At the r²SCAN+rVV10 level, CoLiCs2H6 (space group P-3m1, No. 164) shows a calculated band gap of 2.53 eV.